DFT results

Experiment gives CdS (P63mc) a shear modulus of 15 GPa. Experiment gives CdS (hexagonal, P63mc) a Young's modulus of 42 GPa (polycrystal, 293 K). DFT (LDA) gives zinc-blende CdS in F-43m a Hill-averaged shear modulus GH of 18.35 GPa, a polycrystalline Young's modulus (Hill) of 50.51 GPa, a C11 of 81.50 GPa, a C12 of 61.53 GPa and a C44 of 27.54 GPa.